Formula & Space group & Theory & Result \\
\hline
YRhWO6 & #19 & r2SCAN meta-GGA & cell volume per atom 11.7 Å^3/atom \\
NaPd2 & Fd-3m & r2SCAN meta-GGA & E_f -0.18 eV/atom \\